Computed values

formula & symmetry & system & theory & remark & mean phonon-defect scattering rate from the mass change alone (0.5 THz) [ns⁻¹] & mean phonon-defect scattering rate from the mass change alone (1 THz) [ns⁻¹] & mean phonon-defect scattering rate from the mass change alone (1.5 THz) [ns⁻¹] & mean phonon-defect scattering rate from the mass change alone (2 THz) [ns⁻¹] & mean phonon-defect scattering rate from the mass change alone (3 THz) [ns⁻¹] & mean phonon-defect scattering rate from the mass change alone (4 THz) [ns⁻¹] \\
\hline
ZnInGaO4 & R3m & Sr on In's site, ordered model, charge -1, no free-carrier scattering, 1e20 defects/cm³ & r²SCAN + T-matrix and Boltzmann transport & this method missed its lab check on dopants that give free carriers; the real, disordered material conducts heat much less well & 0.00089 & 0.014 & 0.076 & 0.20 & 12 & 5.1 \\